Computed values

Ba2Pd3AuSn4 (space group P-4m2) | DFT (r2SCAN) | magnitude of the Au quadrupole coupling constant 78.3 MHz | highest NQR transition frequency for Au 39.2 MHz
trigonal Ba6PdPtAu (space group P-31c) | DFT (r2SCAN) | magnitude of the Au quadrupole coupling constant 17.1 MHz | highest NQR transition frequency for Au 8.55 MHz
Rb2Hg2Te2Se (space group C2/m) | r2SCAN+rVV10 | magnitude of the Hg quadrupole coupling constant 179 MHz | highest NQR transition frequency for Hg 89.4 MHz
orthorhombic Ba3Pd2Au2Ge4 (space group Immm) | DFT (r2SCAN) | magnitude of the Au quadrupole coupling constant 533 MHz | highest NQR transition frequency for Au 268 MHz
monoclinic Ca2Ir2Ga (space group C2/c) | DFT (r2SCAN) | magnitude of the Ir quadrupole coupling constant 573 MHz | highest NQR transition frequency for Ir 293 MHz
monoclinic NiIrTe4 (space group P2/m) | r2SCAN+rVV10 | magnitude of the Ir quadrupole coupling constant 179 MHz | highest NQR transition frequency for Ir 94.9 MHz
orthorhombic MoIrP (space group Pnma) | DFT (r2SCAN) | magnitude of the Ir quadrupole coupling constant 146 MHz | highest NQR transition frequency for Ir 78.8 MHz
TaAuAl (space group P4/nmm) | DFT (r2SCAN) | magnitude of the Au quadrupole coupling constant 274 MHz | highest NQR transition frequency for Au 137 MHz
monoclinic Ba2Sr3Au2 (space group C2/m) | DFT (r2SCAN) | magnitude of the Au quadrupole coupling constant 125 MHz | highest NQR transition frequency for Au 66.2 MHz
MgAu2(SO4)4 (space group Fdd2) | DFT (r2SCAN) | magnitude of the Au quadrupole coupling constant 75.1 MHz | highest NQR transition frequency for Au 41.6 MHz
tetragonal Mg6PdAu (space group I4/mmm) | DFT (r2SCAN) | magnitude of the Au quadrupole coupling constant 65.0 MHz | highest NQR transition frequency for Au 32.5 MHz
monoclinic Rb3KAu2Sb2 (space group Pm) | r2SCAN+rVV10 | magnitude of the Au quadrupole coupling constant 654 MHz | highest NQR transition frequency for Au 327 MHz